With r2SCAN+U, we obtain for CsInNpF₆ (space group P312) a magnitude of the In quadrupole coupling constant of 51.5 MHz, a highest In NQR frequency of 8.59 MHz, a principal EFG component Vzz at the F site of 2.72 ×10²¹ V/m² and an asymmetry parameter of the electric field gradient at F of 0.51.
Calculations on Cu₆CrO₈ (space group Pm3̄) with r2SCAN+U yield a magnitude of the Cr quadrupole coupling constant of 2.97 MHz, a highest Cr NQR frequency of 1.48 MHz, a principal EFG component Vzz at the O site of 1.63 ×10²¹ V/m², an asymmetry parameter of the electric field gradient at O of 0.65, a magnitude of the O quadrupole coupling constant of 1.01 MHz and a highest O NQR frequency of 0.283 MHz.
With r²SCAN, we obtain for LaRh₅Sb₂ (space group Immm) a magnitude of the Sb quadrupole coupling constant of 159 MHz and a highest Sb NQR frequency of 47.1 MHz.
With r²SCAN, we obtain for CoMn2Se4 (space group C2/m) a magnitude of the Mn quadrupole coupling constant of 5.55 MHz and a highest Mn NQR frequency of 1.66 MHz.